Computed values

amorphous In-Ga-Zn oxide (In:Ga:Zn = 4:1:1), In atom (bonded to 5 O; 3.37 Å from the defect) at an O vacancy holding one H (charge -1; as H on metal; the missing O was bonded to 3 In and 1 Ga; nearest metals In at 1.6 Å, In at 1.7 Å, In at 2.5 Å, In at 3.3 Å and In at 3.4 Å) | r2SCAN meta-GGA (remark: such values missed their lab check, which had only other elements; a learned potential made the glass; it may ionize in a larger cell; metals trap two of the electrons, and in HSE06 such forms are almost never as stable as charge +1) | quadrupole coupling constant C_Q of ¹¹⁵In 177 MHz | electric field gradient asymmetry parameter 0.65